{"formula": "Cu3GaO6", "sg": "C2/m", "xc": "r²SCAN", "E_f [eV/atom]": -0.81}
{"formula": "monoclinic PdAl₂O₄", "sg": "P2/m, no. 10", "xc": "r²SCAN", "E_f [eV/atom]": -2.49}
{"formula": "Mg2Cd3S5", "sg": "C2/m", "xc": "r²SCAN+rVV10", "E_f [eV/atom]": -1.11}
{"formula": "triclinic ZnPdScF₇", "sg": "P1̄, no. 2", "xc": "r²SCAN", "E_f [eV/atom]": -2.85}